{"formula": "trigonal HfSnS2Se2", "sg": "P3m1, no. 156", "case": "(0001) plane strained biaxially by -3%", "xc": "GW (G0W0 from PBE)", "calculated direct gap E_g,dir [eV]": 1.777}